Computed values

monoclinic Sc8As4S3 (C2/m, monoclinic), neutral As-on-S antisite (As_S) (site 1 of 2), calculated in a cell of 30 atoms by HLE17 -> density of states within about 0.4 eV of the Fermi level 0.507 states/eV per atom
hexagonal AuMn2C (P6_3/mmc, hexagonal), neutral C vacancy (V_C), calculated in a cell of 32 atoms by DFT (r2SCAN) -> density of states within about 0.4 eV of the Fermi level 0.409 states/eV per atom, spin polarisation near the Fermi level -44.87 %, net spin moment of the cell 47.94 μB, largest spin moment on one atom 3.294 μB